Computed values

| Crystal | Symmetry | System | Functional | Volume change [%] |
|---|---|---|---|---|
| NbS2 | P-6m2 | at 3 GPa | r2SCAN+D3(BJ) | -6.070 |
| Pd8Al | I4/mmm | at 6 GPa | r²SCAN | -2.953 |